Calculated properties

Holes in the valence band of orthorhombic Cs3IO5 (space group Cmcm, #63) was studied in HSE06 with spin–orbit coupling (remark: The holes are so heavy that they may hop rather than move in bands, which the calculation assumes), where its 900 K Seebeck coefficient when doped to 1e+18 carriers per cubic centimeter equals 829 μV K⁻¹, its 900 K Seebeck coefficient when doped to 1e+19 carriers per cubic centimeter equals 631 μV K⁻¹, its 900 K Seebeck coefficient when doped to 1e+20 carriers per cubic centimeter equals 432 μV K⁻¹ and its 900 K Seebeck coefficient when doped to 1e+21 carriers per cubic centimeter equals 229 μV K⁻¹.

Conduction-band electrons in cubic SnMg6O8 (space group Fm-3m, #225) was studied in r2SCAN with spin–orbit coupling, where its 900 K Seebeck coefficient when doped to 1e+18 carriers per cubic centimeter equals -507 μV K⁻¹, its 900 K Seebeck coefficient when doped to 1e+19 carriers per cubic centimeter equals -311 μV K⁻¹ and its 900 K Seebeck coefficient when doped to 1e+20 carriers per cubic centimeter equals -135 μV K⁻¹.

Conduction-band electrons in tetragonal SnBeAg2Se4 (space group I-42m, #121) was studied in HSE06 with spin–orbit coupling, where its 900 K Seebeck coefficient when doped to 1e+18 carriers per cubic centimeter equals -356 μV K⁻¹, its 900 K Seebeck coefficient when doped to 1e+19 carriers per cubic centimeter equals -258 μV K⁻¹ and its 900 K Seebeck coefficient when doped to 1e+20 carriers per cubic centimeter equals -151 μV K⁻¹.

Holes in the valence band of orthorhombic GaLa3O6 (space group Cmc2_1, #36) was studied in HSE06 with spin–orbit coupling, where its 900 K Seebeck coefficient when doped to 1e+18 carriers per cubic centimeter equals 812 μV K⁻¹, its 900 K Seebeck coefficient when doped to 1e+19 carriers per cubic centimeter equals 614 μV K⁻¹, its 900 K Seebeck coefficient when doped to 1e+20 carriers per cubic centimeter equals 416 μV K⁻¹ and its 900 K Seebeck coefficient when doped to 1e+21 carriers per cubic centimeter equals 221 μV K⁻¹.

Holes in the valence band of trigonal ZnAgLaAs2 (space group P3m1, #156) was studied in HSE06 with spin–orbit coupling, where its 900 K Seebeck coefficient when doped to 1e+18 carriers per cubic centimeter equals 285 μV K⁻¹, its 900 K Seebeck coefficient when doped to 1e+19 carriers per cubic centimeter equals 357 μV K⁻¹, its 900 K Seebeck coefficient when doped to 1e+20 carriers per cubic centimeter equals 204 μV K⁻¹ and its 900 K Seebeck coefficient when doped to 1e+21 carriers per cubic centimeter equals 99 μV K⁻¹.

Within r2SCAN with spin–orbit coupling, conduction-band electrons in orthorhombic Mg3Rb4H10 (space group Cmce, #64) is found to have a 900 K Seebeck coefficient when doped to 1e+18 carriers per cubic centimeter of -654 μV K⁻¹, a 900 K Seebeck coefficient when doped to 1e+19 carriers per cubic centimeter of -457 μV K⁻¹, a 900 K Seebeck coefficient when doped to 1e+20 carriers per cubic centimeter of -265 μV K⁻¹ and a 900 K Seebeck coefficient when doped to 1e+21 carriers per cubic centimeter of -102 μV K⁻¹.

Holes in the valence band of hexagonal MgBa3Sb2O9 (space group P6_3/mmc, #194) was studied in r2SCAN with spin–orbit coupling, where its 900 K Seebeck coefficient when doped to 1e+18 carriers per cubic centimeter equals 825 μV K⁻¹, its 900 K Seebeck coefficient when doped to 1e+19 carriers per cubic centimeter equals 627 μV K⁻¹, its 900 K Seebeck coefficient when doped to 1e+20 carriers per cubic centimeter equals 430 μV K⁻¹ and its 900 K Seebeck coefficient when doped to 1e+21 carriers per cubic centimeter equals 240 μV K⁻¹.

Within r2SCAN with spin–orbit coupling, holes in the valence band of tetragonal PdCs2H4 (space group P4_2/mnm, #136) (remark: The holes are so heavy that they may hop rather than move in bands, which the calculation assumes) is found to have a 900 K Seebeck coefficient when doped to 1e+18 carriers per cubic centimeter of 833 μV K⁻¹, a 900 K Seebeck coefficient when doped to 1e+19 carriers per cubic centimeter of 634 μV K⁻¹, a 900 K Seebeck coefficient when doped to 1e+20 carriers per cubic centimeter of 435 μV K⁻¹ and a 900 K Seebeck coefficient when doped to 1e+21 carriers per cubic centimeter of 232 μV K⁻¹.